{"compound": "LiRu3S6", "space_group": "P-3m1", "method": "PET-OMat-S (machine-learned potential)", "remark": "doubtful: it includes the strain energy of another functional's geometry", "ΔH_f [eV per atom]": -0.36}
{"compound": "MgZnSi2As4", "space_group": "I-4", "system": "-2.4% uniaxial strain along [110]", "method": "HSE06@PBE", "calculated E_g^dir [eV]": 1.855}
{"compound": "rutile TiO2", "space_group": "P4_2/mnm", "system": "(001) in-plane biaxial strain of -0.75%", "method": "GFN1-xTB (tight binding)", "E(ε) − E(0) [meV per atom]": 0.827, "half-trace of the in-plane stress tensor (compression negative) [GPa]": -1.909}
{"compound": "Mn3OF5", "space_group": "P-1", "system": "(001) in-plane biaxial strain of +4.5%", "method": "CHGNet 0.3.0 (machine-learned potential)", "remark": "not the ground state", "mean atomic volume [A^3/atom]": 13.5}
{"compound": "3C-SiC", "space_group": "F-43m", "system": "+3% biaxial strain in the (111) plane", "method": "PBE+D3", "hole effective mass m_h* harmonically averaged over directions [m₀]": 0.501, "E(ε) − E(0) [meV per atom]": 30.75, "half-trace of the in-plane stress tensor (compression negative) [GPa]": 15.49, "expt.": "unstrained SiC (3C, F-43m): hole mass 0.45 m_e"}
{"compound": "Pb2SnTiO6", "space_group": "R3m", "system": "-0.8% [0001] uniaxial strain", "method": "GGA-PBE", "CBM effective mass [m₀]": 0.92}
{"compound": "Fe3CdSn", "space_group": "R3m", "method": "PET-OMat-S (machine-learned potential)", "remark": "without LO-TO splitting", "highest Γ-point phonon frequency [cm^-1]": 260}
{"compound": "InGaPAs", "space_group": "P3m1", "system": "-2.4% (0001) biaxial strain, out-of-plane dimension fixed", "method": "GGA-PBEsol", "remark": "without LO-TO splitting", "highest Γ-point phonon frequency [cm^-1]": 332}